LAK on r2SCAN geometries run on amorphous In-Ga mixed oxide with a molar In-to-Ga ratio of 1:5, O atom (bonded to 3 Ga; 3.63 Å from the defect) at interstitial H (charge -1; as a hydroxyl; nearest metals Ga at 2.3 Å, Ga at 2.5 Å, Ga at 2.6 Å, Ga at 2.7 Å and Ga at 2.7 Å) (remark: such values missed their lab check; a learned potential made the glass; metals trap two of the electrons, and in HSE06 such forms are almost never as stable as charge +1; includes a lasting rearrangement of the glass) finished: ¹⁷O quadrupolar coupling constant C_Q = 6.70 MHz
LAK on r2SCAN geometries run on amorphous Ga-Zn mixed oxide with a molar Ga-to-Zn ratio of 1:2, O atom (bonded to 1 Ga and 3 Zn; 3.75 Å from the defect) at interstitial H (charge -1; as a hydroxyl; nearest metals Zn at 2.5 Å, Zn at 2.6 Å, Ga at 2.7 Å, Zn at 2.7 Å and Ga at 2.7 Å) (remark: such values missed their lab check; a learned potential made the glass; metals trap two of the electrons, and in HSE06 such forms are almost never as stable as charge +1; includes a lasting rearrangement of the glass) finished: ¹⁷O quadrupolar coupling constant C_Q = 1.00 MHz
LAK on r2SCAN geometries run on amorphous indium gallium zinc oxide with an atomic ratio of In:Ga:Zn = 3:1:2, O atom (bonded to 4 In; 2.75 Å from the defect) at an O vacancy with one H 3.3 Å away (charge -1; as H on metal; the missing O was bonded to 3 In and 1 Zn; the metals nearest to the vacant site are In at 1.7 Å, In at 2.1 Å, In at 2.5 Å, In at 2.7 Å and Zn at 3.7 Å) (remark: such values missed their lab check; a learned potential made the glass; it may ionize in a larger cell; metals trap two of the electrons, and in HSE06 such forms are almost never as stable as charge +1) finished: ¹⁷O quadrupolar coupling constant C_Q = 2.55 MHz
LAK on r2SCAN geometries run on amorphous indium gallium zinc oxide with an atomic ratio of In:Ga:Zn = 1:3:2, O atom (bonded to 3 Ga; 2.86 Å from the defect) at an O vacancy with one H 2.2 Å away (charge -1; as H on metal; the missing O was bonded to 3 Ga; the metals nearest to the vacant site are Ga at 1.6 Å, Ga at 1.6 Å, Ga at 2.5 Å, Ga at 3.2 Å and Ga at 3.3 Å) (remark: such values missed their lab check; a learned potential made the glass; metals trap two of the electrons, and in HSE06 such forms are almost never as stable as charge +1) finished: ¹⁷O quadrupolar coupling constant C_Q = 6.48 MHz
r2SCAN run on amorphous In-Ga mixed oxide with a molar In-to-Ga ratio of 3:1, O atom (bonded to 3 In; 2.83 Å from the defect) at interstitial H (charge -1; as a hydroxyl; nearest metals Ga at 2.3 Å, In at 2.7 Å, In at 2.8 Å, In at 2.9 Å and In at 3.1 Å) (remark: such values missed their lab check; a learned potential made the glass; metals trap two of the electrons, and in HSE06 such forms are almost never as stable as charge +1; includes a lasting rearrangement of the glass) finished: ¹⁷O quadrupolar coupling constant C_Q = 5.58 MHz, electric-field-gradient (EFG) asymmetry η = 0.44
r2SCAN run on amorphous In-Zn mixed oxide with a molar In-to-Zn ratio of 2:1, O atom (bonded to 2 In and 2 Zn; 3.66 Å from the defect) at interstitial H (charge -1; as H on metal; nearest metals Zn at 1.7 Å, In at 2.1 Å, In at 2.2 Å, In at 3.0 Å and In at 3.0 Å) (remark: such values missed their lab check; a learned potential made the glass; usually not the lowest form at this charge) finished: ¹⁷O quadrupolar coupling constant C_Q = -2.50 MHz, electric-field-gradient (EFG) asymmetry η = 0.45
LAK on r2SCAN geometries run on In₂O₃ in the amorphous state, O atom (bonded to 4 In at 2.12 to 2.28 Å) (the higher in coupling of 2 such), defect-free, quenched sample 7 (remark: such values missed their lab check; a learned potential made the glass) finished: ¹⁷O quadrupolar coupling constant C_Q = 2.09 MHz
HSE06 on r2SCAN geometries run on amorphous indium gallium zinc oxide with an atomic ratio of In:Ga:Zn = 2:3:1, O atom (bonded to 2 In, 1 Ga and 1 Zn; 2.83 Å from the defect) at interstitial H (charge -1; as H on metal; nearest metals Zn at 1.6 Å, Zn at 1.8 Å, In at 2.6 Å, Ga at 3.1 Å and Ga at 3.4 Å) (remark: such values missed their lab check; a learned potential made the glass; usually not the lowest form at this charge; includes a lasting rearrangement of the glass) finished: ¹⁷O quadrupolar coupling constant C_Q = -1.95 MHz
LAK on r2SCAN geometries run on amorphous indium gallium zinc oxide with an atomic ratio of In:Ga:Zn = 5:1:6, O atom (bonded to 2 In and 1 Zn; 3.18 Å from the defect) at an O vacancy (charge +2; the missing O was bonded to 2 In and 1 Ga; nearest metals Ga at 1.8 Å, In at 2.4 Å, In at 2.6 Å, Zn at 3.2 Å and In at 3.5 Å) (remark: such values missed their lab check; a learned potential made the glass) finished: ¹⁷O quadrupolar coupling constant C_Q = 5.94 MHz
HSE06 on r2SCAN geometries run on amorphous In-Zn mixed oxide with a molar In-to-Zn ratio of 5:1, O atom (bonded to 3 In; 3.01 Å from the defect) at an O vacancy with one H 3.7 Å away (charge -1; as H on metal; the missing O was bonded to 3 In; the metals nearest to the vacant site are In at 1.9 Å, In at 2.0 Å, In at 2.4 Å, In at 2.7 Å and Zn at 4.0 Å) (remark: such values missed their lab check; a learned potential made the glass; the structure isn't a minimum in HSE06; it may ionize in a larger cell; metals trap two of the electrons, and in HSE06 such forms are almost never as stable as charge +1) finished: ¹⁷O quadrupolar coupling constant C_Q = 4.54 MHz
LAK on r2SCAN geometries run on amorphous Ga-Zn mixed oxide with a molar Ga-to-Zn ratio of 1:1, O atom (bonded to 2 Ga and 1 Zn; 3.36 Å from the defect) at interstitial H (charge -1; as a hydroxyl; nearest metals Ga at 2.4 Å, Ga at 2.6 Å, Zn at 2.7 Å, Ga at 2.8 Å and Ga at 2.8 Å) (remark: such values missed their lab check; a learned potential made the glass; metals trap two of the electrons) finished: ¹⁷O quadrupolar coupling constant C_Q = 4.63 MHz
HSE06 on r2SCAN geometries run on amorphous In-Zn mixed oxide with a molar In-to-Zn ratio of 1:5, O atom (bonded to 4 Zn; 1.89 Å from the defect) at an O vacancy (charge +2; the missing O was bonded to 4 Zn; nearest metals Zn at 1.7 Å, Zn at 2.4 Å, Zn at 2.7 Å, Zn at 2.9 Å and In at 3.1 Å) (remark: such values missed their lab check; a learned potential made the glass; includes a lasting rearrangement of the glass) finished: ¹⁷O quadrupolar coupling constant C_Q = 3.25 MHz
LAK on r2SCAN geometries run on amorphous indium gallium zinc oxide with an atomic ratio of In:Ga:Zn = 3:2:1, O atom (bonded to 2 In and 2 Ga at 1.84 to 2.26 Å), defect-free, quenched sample 3 (remark: such values missed their lab check; a learned potential made the glass) finished: ¹⁷O quadrupolar coupling constant C_Q = -2.00 MHz
LAK on r2SCAN geometries run on amorphous Ga-Zn mixed oxide with a molar Ga-to-Zn ratio of 2:1, O atom (bonded to 2 Ga and 2 Zn; 2.43 Å from the defect) at an O vacancy with one H 2.5 Å away (charge -1; as H on metal; the missing O was bonded to 2 Ga and 2 Zn; the metals nearest to the vacant site are Zn at 1.6 Å, Ga at 2.1 Å, Ga at 2.2 Å, Zn at 2.4 Å and Ga at 3.6 Å) (remark: such values missed their lab check; a learned potential made the glass; metals trap two of the electrons) finished: ¹⁷O quadrupolar coupling constant C_Q = 1.67 MHz
LAK on r2SCAN geometries run on amorphous indium gallium zinc oxide with an atomic ratio of In:Ga:Zn = 5:1:3, O atom (neighbours Ga at 1.85 Å (which has 4 O), Zn at 2.04 Å (4 O), In at 2.11 Å (5 O), Zn at 2.26 Å (4 O); 3.52 Å from the defect) at an O vacancy (charge +2; the missing O was bonded to 1 In, 1 Ga and 1 Zn; nearest metals Ga at 1.8 Å, Zn at 2.1 Å, In at 2.4 Å, Zn at 3.3 Å and In at 3.4 Å) (remark: such values missed their lab check; a learned potential made the glass) finished: ¹⁷O quadrupolar coupling constant C_Q = -2.56 MHz, electric-field-gradient (EFG) asymmetry η = 0.80
LAK on r2SCAN geometries run on amorphous In-Ga mixed oxide with a molar In-to-Ga ratio of 2:1, O atom (bonded to 2 In and 2 Ga; 2.44 Å from the defect) at an O vacancy with one H 2.8 Å away (charge -1; as H on metal; the missing O was bonded to 2 In and 2 Ga; the metals nearest to the vacant site are In at 1.8 Å, Ga at 1.9 Å, In at 2.2 Å, Ga at 2.5 Å and Ga at 3.6 Å) (remark: such values missed their lab check; a learned potential made the glass; metals trap two of the electrons, and in HSE06 such forms are almost never as stable as charge +1; includes a lasting rearrangement of the glass) finished: ¹⁷O quadrupolar coupling constant C_Q = -2.87 MHz